{"formula": "CuPdSe₂Te₂", "sg": "P2, #3", "case": "superlattice with a 4 + 4 repeat", "xc": "DFT (r2SCAN)", "heat of formation [eV/atom]": -0.2}
{"formula": "BaSrIn2Sn2H2", "sg": "Pm", "case": "1 + 1 superlattice", "xc": "DFT (r2SCAN)", "heat of formation [eV/atom]": -0.5}
{"formula": "AlCo₄Fe₂Ga", "sg": "P4/nmm, #129", "case": "superlattice with a 2 + 2 repeat", "xc": "DFT-PBEsol", "heat of formation [eV/atom]": -0.3}
{"formula": "AlNiPd", "sg": "P4/nbm, #125", "case": "superlattice with a 2 + 2 repeat", "xc": "hybrid DFT (HSE06)", "heat of formation [eV/atom]": -0.5}